Task: estimate the r²SCAN+D4 result for a Li₂HfI₆(022̄1) slab (#148).
Answer: surface energy per unit area 0.16 J/m2

Task: estimate the HSE06 result for Sr₂AlO₃Br (#129).
Answer: calculated E_gap 5.17 eV